DFT results

optB86b-vdW run on ordered Hf₀.₄Ti₀.₆N in R-3m finished: density of states within about 0.4 eV of the Fermi energy = 0.395 states/eV per atom
DFT-PBE run on WMoN2 in P3m1, (11-20) surface, 4.4 Å film finished: workfunction = 3.36 eV
DFT-r2SCAN run on pyrite-type silicon diphosphide, (001) surface, 11.4 Å thin film (remark: doubtful: it includes the strain energy of another functional's geometry) finished: surface energy = 0.59 J m-2
PBEsol+D3(BJ) run on BiSb3Te6 in Pm, sheet, 1 layer finished: electron affinity χ = 4.31 eV
DFT (LDA) run on TaSnSe₄ in P-3m1 (remark: doubtful) finished: density of states within about 0.4 eV of the Fermi energy = 0.561 states/eV per atom
r2SCAN+rVV10 run on ordered In₀.₅Al₀.₅P in R3m, (11-20) surface, 9.9 Å thin film finished: computed smallest direct gap = 1.614 eV [measured: In0.5Al0.5P (alloy, F-43m): smallest direct gap 2.61 eV (film, 6e+17 carriers per cm³, p-type cladding layer in laser structure, photoreflectance)]
DFT-r2SCAN run on ScInAl₂O₆ in P-3m1, Cl_O (site 2 of 3), sublattice concentration 1/24 finished: computed largest spacing between adjacent energy levels near the Fermi level = 3.141 eV, computed ε(lowest unoccupied) − ε(highest occupied) = 0.000 eV
PET-OMat-S (machine-learned potential) run on TaC (tantalum monocarbide) in P6₃/mmc, V_Ta[0], C-rich case, periodic cell with 32 atoms finished: defect formation enthalpy ΔH_f = 2.93 eV
DFT-PBE run on Zr3VO8 in Immm, (001) surface, 3.4 Å film (remark: doubtful) finished: density of states within about 0.2 eV of the Fermi energy = 0.093 states/eV per atom, spin polarization near E_F = 88.52 %, largest on-site spin moment = 0.129 μB
DFT (LDA) run on Ge₂Si in I4/mmm (remark: doubtful: the k-mesh, or the interpolation on it, may be too coarse) finished: density of states within about 0.2 eV of the Fermi energy = 0.422 states/eV per atom, mean Fermi velocity ⟨v_F⟩ = 12.06 10⁵ m/s
PBE+D4 run on ordered In₀.₇₅Al₀.₁₂₅Ga₀.₁₂₅P in Pm finished: conduction-band effective mass = 0.09 m0
DFT-r2SCAN run on zincblende boron arsenide finished: E_f = -0.11 eV atom⁻¹